Calculated properties

We ran ωB97M-V//ωB97X-D3(BJ) on the gas-phase dissociation TeH(OSiMe3)⁺ → Te(OSiMe3) + H⁺ (remark: not checked against measurements) and found that its dissociation energy at 0 K is 8.01 eV. We ran PBEsol on rescaled r²SCAN geometries on a free-standing [0001] NW (diameter 0.73 nm) of Os (No. 194) (13 atoms per unit cell, T = 300 K, transport along the wire axis) (remark: not checked against measurements; functionals differ widely on its moments) and found that its ballistic conductance for a Fermi level shift of -0.2 eV is 8.45 G₀, its ballistic conductance for a Fermi level shift of -0.1 eV is 9.10 G₀, its ballistic conductance for a Fermi level shift of +0.1 eV is 8.32 G₀ and its ballistic conductance for a Fermi level shift of +0.2 eV is 7.91 G₀. We ran RPBE on the Σ15 (5-12)[11-2] symmetric tilt grain boundary in fcc Ag (remark: the same calculation in r2SCAN missed its lab check) and found that its GBE (grain boundary energy) is 0.430 J m-2. We ran LAK on r²SCAN geometries on an O atom (bonded to 2 In, 1 Ga and 1 Zn; 2.65 Å from the defect) at interstitial H (charge +1; as a hydroxyl; nearest metals Zn at 2.5 Å, Zn at 2.5 Å, In at 2.6 Å, In at 2.8 Å and In at 3.1 Å) in a-InGaZnO₄ (remark: such values missed their lab check; a learned potential made the glass; includes a lasting rearrangement of the glass) and found that its NQCC C_Q for ¹⁷O is -3.21 MHz.